Calculated properties

r2SCAN+rVV10 predicts that Cu2InAlO4 in P2/m (-2.4% biaxial strain in the (001) plane) has a computed direct band gap of 1.372 eV.